First-principles data

Si3Ge (P-4m2) with C on 0.521% of the Si sites (1.9×10²⁰ cm⁻³), ordered alloy, periodic array of neutral dopants, site beside 4 Si, at the undoped r2SCAN lattice, site symmetry -42m, no spin-orbit coupling by TASK on r2SCAN geometries (remark: not checked against measurements; another form is close in energy, and other methods may prefer it) → CB velocity ratio (doped/undoped, corrected for zone folding, at the EF expected for 1 e⁻ per dopant) 1.01, retained spectral weight (unfolded conduction band, at the level for 1 electron/dopant) 98 %, relative C weight in conduction-band states at the one-electron-per-dopant filling level 0.1 %, projected weight of the undoped conduction band on the atom to be replaced, at the level one electron per dopant would reach 0.2 %
m-zirconia, Cl_O–Oᵢ center, charge -2, spin 1/2, on the O site with 3 Zr at a mean 2.09 Å, about C1 symmetry, nucleus: Cl with 4 Zr at 2.46 to 2.79 Å and 6 O at 2.52 to 2.81 Å, part of the defect, 2.48 Å from the atom with the most spin by r2SCAN on HSE06 geometries (remark: the isotropic part lacks core polarization; in a test radical the isotropic part was over 25% off the all-electron value) → isotropic hyperfine parameter A_iso of chlorine-35 -2.61 MHz, anisotropic ³⁵Cl hyperfine parameter b (A∥ = a + 2b) -0.25 MHz